| Crystal | System | Method | Remark | Change in the product's energy relative to the separated reactants on including ZPE [eV] |
|---|---|---|---|---|
| clean Si(001)-(2×1) surface | reaction PH3(g) → PH2* + H* (dissociative adsorption) at neighbouring atoms of two dimers in one row (bare Si and bare Si), periodic surface cell, 2.36 nm² | r2SCAN+rVV10 | the path was followed in a higher electronic state | 0.06 |